Simulation summary

| Formula | System | Theory | Remark | Initial-state In 1s binding-energy shift (relative to its element's mean in the defect-free film) [eV] | Initial-state In 1s binding-energy shift (relative to the same atom without the defect) [eV] |
|---|---|---|---|---|---|
| a-InGaZnO4 | In atom (bonded to 5 O; 3.44 Å from the defect) at interstitial H (charge -1; as H on metal; nearest metals Zn at 1.6 Å, Ga at 1.8 Å, Ga at 2.7 Å, In at 3.1 Å and Ga at 3.3 Å) | r2SCAN | not checked against measurements; a learned potential made the glass; usually not the lowest form at this charge; without the cell's charged background, about 0.2 eV higher per unit of positive charge; with the core hole its sign may differ | -0.07 | -0.03 |